Calculated properties

According to rev-vdW-DF2, the band of the umbrella of CH3 bonded to C (mixed with the wag of CH2 bonded to C and N; 3 modes per cell) at the reacting site after the step O-H* + Hf(NEtMe)4 → O-Hf(NEtMe)3* + HNEtMe on amorphous SiO2 surface model (OH coverage = 4.1 nm⁻²) (1.5 nm² cell) (remark: not checked against measurements; one small patch, and a learned potential made the glass; the product may have lower forms) has an I_IR per cell (E ⊥ surface) of 6.0 km/mol.
According to rev-vdW-DF2, the band of the Ge-Cl stretch of Cl bonded to Ge (one mode per cell) at the reacting site before the step SiCl2(g) + Cl* → SiCl3* (at a surface Ge atom next to Ge) on (2×1) phase of Cl-covered Si(001) (2.4 nm² cell) (remark: not checked against measurements) has an I_IR per cell (E ⊥ surface) of 7.5 km/mol.